Computed values

crystal; symmetry; system; theory; result
NiCo3Fe2; P3m1; ε_biax = +3% in the (11-20) plane, all other strains zero; DFT-LDA; "density of states within about 0.2 eV of the Fermi level 1.206 states/eV per atom; spin polarisation near the Fermi level -70.26 %; largest spin moment on one atom 2.584 μB"
Ni2PtRuGe4; Pm; -1.2% biaxial strain parallel to (001); r²SCAN; density of states within about 0.2 eV of the Fermi level 0.277 states/eV per atom
Ti; Im-3m; -; GGA-PBE; "density of states within about 0.2 eV of the Fermi level 2.318 states/eV per atom; mean Fermi velocity 2.975 10⁵ m/s"
TaHf3C4; R-3m; -; r2SCAN+SOC; density of states within about 0.2 eV of the Fermi level 0.206 states/eV per atom